{"compound": "C4Pb3Si5", "space_group": "P3m1", "method": "PET-OMat-S (machine-learned potential)", "formation energy [eV per atom]": 0.73}